Computed values

- Ag-Sn compound Ag3Sn (Cmcm): r2SCAN+SOC calculated bandgap 0.00 eV; vs lab value: Ag3Sn (Pmmn): band gap = 0 eV (a metal, no gap)
- B3PAsSb (010) (Cm), 5.1 Å slab: HISS+SOC ionization potential (IP) 6.03 eV
- TiVN2 (P4/mmm): r2SCAN (remark: doubtful: a missing or small moment may come from starting with too little spin, or none) ΔH_mix relative to TiN (Fm-3m) and VN (Fm-3m) 5.707 meV/atom
- Rb2CuAgHfTe4 (C222): AM05 (remark: doubtful: it includes the strain energy of another functional's geometry) ΔE_f -0.69 eV atom⁻¹
- U-Pd-Sn compound UPdSn (P63/mmc), (10-10) face, 12.8 Å slab: r2SCAN electronic density of states near the Fermi level (within about 0.2 eV) 0.808 states/eV per atom, degree of spin polarisation around E_F 39.06 %, largest local spin magnetic moment μ_spin 2.509 μB
- LuAuSi (P-6m2), (11-20) surface, 6.4 Å film: PBEsol specific surface energy 1.56 J m⁻²
- Mg-Ti compound MgTi (P4/nmm), (101) face, 13.7 Å slab: r2SCAN electronic density of states near the Fermi level (within about 0.2 eV) 0.687 states/eV per atom
- In2AlPAs2 (P-3m1), (10-10) surface, 13.4 Å film: r2SCAN specific surface energy 0.51 J m⁻²
- NbIr8 (I4/mmm), (100) surface, 8.2 Å film: TM work function 4.82 eV
- Y-Sn compound Y3Sn7 (Cmmm), (100) face, 4.4 Å slab: r2SCAN specific surface energy 0.76 J m⁻²
- Zr-Ag-Al compound ZrAgAl, (001)-oriented film, roughly 11 angstroms thick, using the ordered phase's crystallographic axes, outermost silver atoms replaced by copper: r2SCAN electronic density of states near the Fermi level (within about 0.2 eV) 0.562 states/eV per atom
- Nb-Rh compound Nb2Rh (I4/mcm), (100) face, 12.4 Å slab: PBEsol electronic density of states near the Fermi level (within about 0.2 eV) 1.073 states/eV per atom